Calculated properties

GGA-PBEsol gives CSi₄Sn (#156) ((0001) biaxial strain, ε = -0.8%) a volume of 18.2 Å³/atom.